1. C (carbon) (Fd-3m), substitutional N (NC): HSE06 hybrid DFT distance from the N atom to its nearest neighbour, C (charge 0) 1.47 Å, displacement of the N atom from the lattice site (charge 0) 0.23 Å, distance from the N atom to its nearest neighbour, C (charge -1) 1.43 Å, displacement of the N atom from the lattice site (charge -1) 0.36 Å
2. 4H-silicon carbide, N interstitial (N_i): DD-RSH-CAM distance from the N atom to its nearest neighbour, C (charge +2) 1.26 Å, distance from the N atom to its nearest neighbour, C (charge +1) 1.32 Å, distance from the N atom to its nearest neighbour, C (charge 0) 1.37 Å, distance from the N atom to its nearest neighbour, C (charge -1) 1.43 Å